First-principles data

## Mg in place of Al at the 180° domain wall on (11-20) in wurtzite AlN, the armchair inversion boundary, charge -1, one defect per 107 Å² of wall
LDA on r2SCAN+rVV10 geometries results
remark: not checked against measurements; uncorrected for its images' field, which can attract the wall
E_bind (defect–wall, positive when attractive): 0.016 eV
defect energy offset between the two domains, magnitude: 0.000 eV